First-principles data

r2SCAN+rVV10 predicts that phenol adsorbed on bare Ru(0001) (0.99 intact molecules per nm²) has a shortest adsorbate–surface C–Ru distance of 2.15 Å, a shortest adsorbate–surface O–Ru distance of 2.42 Å, a largest adsorption-induced change in C-C bond length of 0.058 Å, a largest change in O-H bond length on adsorption of 0.015 Å and a largest change in C-O bond length on adsorption of 0.010 Å.

optB88-vdW//rev-vdW-DF2 gives the reaction CO* → C* + O* on Al/Rh-terminated RhAl(110) (remark: the same calculation in rev-vdW-DF2 missed its lab check) an activation energy (E_a) relative to the adsorbed reactant state of 2.67 eV and an apparent activation energy relative to the gas-phase reactant of 0.86 eV.

r2SCAN+rVV10//rev-vdW-DF2 predicts that the elementary step CH2C* → CH2* + C* on Al3Ta(110) with Al termination (remark: not checked against measurements) has a ΔE of reaction with adsorbates at infinite separation of 0.99 eV.

r2SCAN+rVV10 on r2SCAN geometries gives an extra Al atom in hydrogenated amorphous silicon carbide (SiC:H) with 42% H (ground-state site in each structural model, averaged over models) (remark: not checked against measurements; the glass is a bond-switching model; a charge between them is left out, as it didn't stay on the guest; inside a band) an E(+/3+) - E_VBM of -0.40 eV.

r2SCAN gives polar orthorhombic (Pca21) ZrO2 with La on 6.25% of the cation sites and compensating vacancies on 1.56% of the O sites, with the dopants filling adjacent cation planes in turn, normal to the polar phase's b axis (stress-free, Zr30La2O63 cell, uniform polarization reversal with the polar and spacer layers swapping roles) (remark: the same calculation in r2SCAN+rVV10 missed its lab check; real films switch at far lower fields) an intrinsic switching field from the maximum slope of the energy path, forward of 10.1 MV/cm and an intrinsic switching field from the maximum slope of the energy path, backward of 7.9 MV/cm.

transition-state theory on r2SCAN+rVV10 predicts that the reaction Mo-[C3H7Si]* + MoO2Cl2 → Mo-MoOCl2(O[C3H7Si])* at a full inhibitor layer of trichloro(propyl)silane (bound by Si(nPr)Cl3 → SiC3H7* + 3 Cl*; 2.0 per nm²) on bare molybdenum(110) (at a gas pressure of 10 Pa, in a 1.54 nm² simulation cell) (remark: not checked against measurements; from a constrained structure, not a true saddle; the top may be a constrained point on the way into the layer; with estimated vibrations) has a log10 of the forward prefactor in s⁻¹ at 400 °C, with the adsorbed state as the initial state of 12.2 and a log k (base 10, k in s⁻¹) for the surface reaction from the adsorbed state at 400 °C of 11.0.

RPBE//rev-vdW-DF2 predicts that SiCl2* ⟶ SiCl* + Cl* at the Si-terminated (011) facet of RhSi (MnP structure type, lattice constants b < a < c) has an activation energy (E_a) relative to the adsorbed reactant state of 0.22 eV and an apparent activation energy relative to the gas-phase reactant of -1.68 eV.

HSE06 predicts that a substitutional Au impurity in diamond-cubic Ge [Fd-3m, no. 227] (net magnetization 0 μB (q = +1), 1 μB (q = 0)) (remark: the spin is unsure; from an extrapolated curve; such barriers missed their lab check, and real ones can be far lower) has an E_b,p (classical, CC diagram, q = 0 before capture) of 0.01 eV.

optB86b-vdW on r2SCAN geometries predicts that the neutral vacancy in Nb [Im-3m, no. 229] (remark: not checked against measurements) has a defect formation energy of 2.80 eV.

binary-encounter-Bethe (BEB) theory on Hartree-Fock orbitals with an ωB97M-V threshold gives gaseous GeH3(vinyl) (name: vinylgermane) (remark: not checked against measurements) a maximum total electron ionization cross section σ_max of 9.25 Å² and an electron energy at the ionization cross section maximum of 66 eV.

transition-state theory on optB88-vdW//r2SCAN+rVV10 predicts that the reaction [C2H3O2]* + Ru(tmm)(CO)3 → [C2H3O2]Ru(tmm)(CO)2* + CO (Ru(tmm)(CO)3 = tricarbonyl(trimethylenemethane)ruthenium) at a full inhibitor layer of acetic acid (bound by AcOH → C2H3O2* + H*; 3.2 per nm²) on bare C54-TiSi2(001) (1.57 nm² cell, gas at 10 Pa) (remark: not checked against measurements; the slab has a lower form; with estimated vibrations) has an Arrhenius activation energy E_a with the adsorbed state as initial state, T = 250 °C of 1.72 eV, a log k (base 10, k in s⁻¹) for the surface reaction from the adsorbed state at 250 °C of -3.5, a log10(k_rev/s⁻¹) at 250 °C of -1.3, an E_a for desorption of the gaseous product (Arrhenius, 250 °C) of 0.99 eV, a log10 of the first-order rate constant for desorption of the gaseous product in s⁻¹ at 250 °C of 6.1 and a lg of the reactive collision probability at the surface at 250 °C of -15.4.

PBE0-D3(BJ)/SMD//B3LYP-D4 predicts that Si-N bond breaking by aqueous NH4⁺/HF2⁻ etchant in the Si nitride model cluster Si(NH2)3-N(SiH3)2 (with 3 extra waters treated explicitly, 1 mol L⁻¹ preassembled etchant, via an associative path other than the lowest path identified) (remark: this method missed its lab check; ωB97M-V's Si-N barriers are far below those from measured etch rates) has a Gibbs free energy of activation ΔG‡ at 25 °C for the greatest climb from the reactants or any previously reached minimum of 106.3 kJ/mol.

RPBE//r2SCAN+rVV10 predicts that the reaction HF(g) → HF(surface, split or whole) on fluorinated wurtzite ZnO(0001) surface with 5.6 bridging F atoms per nm², following uptake of 1.8 HF molecules per nm² (1.08 nm^2 surface supercell) (remark: not checked against measurements; a rebuilt layer, which a real surface needn't reach; the polar slab has an unscreened field) has a coverage-averaged reaction energy, 0 → this coverage of -1.10 eV and a coverage-averaged reaction energy, 0.9 nm⁻² → this coverage of -1.01 eV.

LC-ωPBE-D3(BJ)/SMD//B3LYP-D4 with no outer waters gives the aqueous conversion of [SbF(OH)2(H2O)] (seesaw, singlet) to [SbF(OH)2(H2O)2] (square pyramidal, singlet) (reaction balanced with liquid water) (remark: not checked against measurements) a standard-state Gibbs free energy change (25 °C) of 12.6 kJ/mol.

r2SCAN + harmonic transition-state theory predicts that a regular Ge-O bond near the interface of GeO2 on Ge(001) (1.4 Å into the amorphous GeO2 from interface 1, total charge 0, reaction: Ge-O + HF → Ge-F + H-O) (remark: one path at one site in one model; may include a change elsewhere in the stack; the bonds that change differ from those named; more than one step, with one saddle converged; the reactants have a lower arrangement; only H's modes are counted, with one too many at the saddle; no tunnelling; not checked against measurements) has a k_f,H/k_f,D at 125 °C of 1.0 and a k_f,H/k_f,D at 400 °C of 1.0.

r2SCAN predicts that the (1 0 0)//(3 -2 6) asymmetric boundary (77°) in MnP-structured NiSi has an areal excess volume of 0.15 Å, a shortest silicon-silicon distance of 2.39 Å, a minimum Si-Ni distance of 2.14 Å and a shortest nickel-nickel distance of 2.37 Å.

transition-state theory on ωB97M-V//r2SCAN+rVV10 gives the ligand transfer F* + SiCl(CH3)3 → Cl* + SiF(CH3)3, which hands Cl to a top Zr atom (originally bonded to 6 F) on β-ZrF4 (100) surface (1.54 nm^2 surface supercell) (remark: r2SCAN+rVV10 missed its lab check on barriers; a lower path may exist) a log10 of the kinetic constant in s⁻¹ for the adsorbed molecule passing over the barrier at 150 °C of 0.6, a log10 of the kinetic constant in s⁻¹ for the adsorbed molecule passing over the barrier at 250 °C of 2.9 and a log10 of the kinetic constant in s⁻¹ for the adsorbed molecule passing over the barrier at 350 °C of 4.4.

RPBE ΔSCF on r2SCAN+rVV10 geometries gives a C atom (bonded to H and 2 C, and to Ir of the surface; C-C 1.49 to 1.51 Å, C-surface Ir 2.08 Å; one of 2 alike) of intact adsorbed CoCp2 on bare Ir(111) (coverage 0.98 per nm²) (remark: its lab check passed, but had no case like this; partly dissociated, with a bond stretched by over 18%) a C 1s binding energy (referenced to the Fermi level, calibrated to one measured line) of 283.73 eV.

HSE06 predicts that an Os-for-Si substitution in α-quartz SiO2 (net magnetization 0 μB (q = 0), 1 μB (q = -1), metastable geometry for q = -1) (remark: the spin is unsure; a lower electronic state was found; the carrier changes its orbital on the way; from an extrapolated curve; such barriers missed their lab check, and real ones can be far lower) has a height of the crossing point above the initial-state minimum in the configuration coordinate diagram, electron capture at q = 0 of 0.06 eV.

r2SCAN+rVV10 gives a superlattice of alternating rutile TiO2 and GeO2 layers in the (101) orientation (sublayers of 1 and 1 cation planes, respectively, stress-free P21/c structure) (remark: not checked against measurements) an O-projected weight of the valence band edge of 0.99, a normalized projection of the CBM onto Ti atoms of 0.83, a normalized projection of the CBM onto Ge atoms of 0.09 and a normalized projection of the CBM onto O atoms of 0.08.

HSE06 gives a Ga-vacancy complex (Ga_Si–V_Si) in Si-I (in the energetically most favorable arrangement on its migration route) (remark: the same calculation in r2SCAN missed its lab check) a defect relaxation volume in charge state -1 at E_F = E_VBM of -8.3 Å^3 and a relaxation volume ΔV_rel of the -1 charge state, Fermi energy at the conduction band edge of -5.4 Å^3.

RPBE predicts that fcc Ir(111) / ≈10 Å melt-quenched a-Ta2N / fcc Ir(111) (the lowest in energy of 3 small samples, listed from the bottom up, close-packed rows parallel, the two leads twinned) (remark: the same calculation in r2SCAN missed its lab check; a learned potential made the glass) has a minimum rigid work of separation over all cuts of 3.02 J m-2, a W_sep (relaxed) at the weakest rigid cut of 2.84 J m-2, a rigid-cut work of separation, lower Ir/Ta2N of 5.71 J m-2 and a rigid work of separation between the Ta2N and the upper Ir of 5.43 J m-2.

r2SCAN gives a Ni-for-Zr substitution in ferroelectric orthorhombic ZrO2 a μ_Ni in the PAW sphere at defect charge state q = +1 of 0.02 μ_B, a μ_Ni in the PAW sphere at defect charge state q = -1 of 0.93 μ_B and a μ_Ni in the PAW sphere at defect charge state q = -2 of 1.67 μ_B.

ωB97M-V without VV10//ωB97X-D3(BJ) predicts that gaseous AlCl2(NC4H8) (name: dichloro(pyrrolidino)aluminium) has a dipole moment of 2.51 D.

r2SCAN-D4/SMD//B3LYP-D4 with no outer waters gives the aqueous conversion of [Ni(C6H4O2)2(H2O)2]²⁻ (octahedral, triplet, ligand bound by 4 phenolic O) to [Ni(C6H4O2)2]²⁻ (tetrahedral, triplet, ligand bound by 4 phenolic O) (balanced by liquid water; ligand, in any protonation state: catecholate) (remark: not checked against measurements) a standard-state Gibbs free energy change (25 °C) of 3.8 kJ/mol.

r2SCAN gives the NbOI2-type phase of monolayer NbOI2 (at -2% strain along the metal-oxygen chain axis with the other axis held, relaxed from a polar start) (remark: the same calculation in r2SCAN+rVV10 missed its lab check; it has no polar well) a polar displacement of the metals along the metal-oxygen chain axis of 0.001 Å.

LAK on r2SCAN geometries gives an O atom (bonded to 3 In; 3.21 Å from the defect) at an O vacancy (charge 0; the missing O was bonded to 2 In, 1 Ga and 1 Zn; nearest metals In at 1.9 Å, Zn at 2.0 Å, Ga at 2.0 Å, In at 2.1 Å and Zn at 3.3 Å) in amorphous InGaZnO4 (remark: such values missed their lab check; a learned potential made the glass) a ¹⁷O quadrupolar coupling constant C_Q of 4.06 MHz.

transition-state theory on rev-vdW-DF2//r2SCAN+rVV10 predicts that the reaction [C6H7N]* + MoCl5 → [C6H7N]·MoCl5 at a full inhibitor layer of aniline (bound by aniline → C6H6N* + H*; 1.7 per nm²) on bare amorphous HfO2 surface (at a gas pressure of 10 Pa, in a 1.19 nm² simulation cell) (remark: not checked against measurements; one patch of a glass that a learned potential made; with estimated vibrations) has an Arrhenius activation energy E_a with the adsorbed state as initial state, T = 400 °C of 1.67 eV, a log k (base 10, k in s⁻¹) for the surface reaction from the adsorbed state at 400 °C of 0.7 and a lg of the reactive collision probability at the surface at 400 °C of -5.1.

B3LYP-D4/C-PCM gives the second intermediate in the aqueous cleavage of the Ta-N bond of TaO(OH)2-NHTaO(OH)2 (a cluster model of the oxidised surface of a nitride of Ta) by H2O2 (keeping its O-O bond) (3 further explicit waters, etchant at 1 mol/L, a path on which the metal first binds the new group; at this point: with the bond whole and a new group other than water on the metal) a tantalum–nitrogen separation along the bond to the leaving group of 2.330 Å.

PBEsol on HSE06 geometries gives the Ge-vacancy pair (Ge_Si–V_N) in β-Si3N4 (charge -2, spin 1/2, on the N site with 3 Si at a mean 1.74 Å, about Cs symmetry, nucleus: N with 3 Si at 1.71 to 1.78 Å, 3.78 Å from the atom with the most spin, mean of 2 alike) a ¹⁴N isotropic hyperfine coupling constant of 12.7 MHz, a ¹⁴N anisotropic hyperfine constant b (A∥ = a + 2b) of 1.46 MHz, a quadrupolar coupling constant C_Q for nitrogen-14 of -2.04 MHz and a net unpaired spin inside the atomic Voronoi polyhedron of 0.037 electrons.

r2SCAN with HSE06 band edges gives a Si-for-Zr substitution in ordered Hf0.5Zr0.5O2 [P2_1, no. 4] (ordered phase of the alloy) (remark: a charge may not be stable; the host's gap may be too narrow; the carriers probably lie mostly on the host's atoms) an E(-/0) - E_VBM of 4.79 eV and an E_CBM - E(-/0) of 0.92 eV.

r2SCAN+rVV10 gives charge-compensated Ni-doped tetragonal ZrO2 (P42/nmc) with Ni on 3.12% of cation sites and vacancies on 1.56% of O sites (cell and ions relaxed to zero stress, single Zr31NiO63 SQS cell) an average Born effective charge of Ni of 2.22 e, an average Born effective charge of Zr of 5.42 e and an average Born effective charge of O of -2.70 e.